[DFT-PBEsol] Ba2Ag4InSn3 (C222): density of states within about 0.4 eV of the Fermi level = 0.498 states/eV per atom